Computed values

Q: What does PBEsol against the same structure relaxed again give for cubic magnesium telluride (MgTe) (No. 223) (compare: structure)?
A: The relative energy ΔE_PBEsol referenced to the lower-energy structure reported for the trial is 99 meV per atom.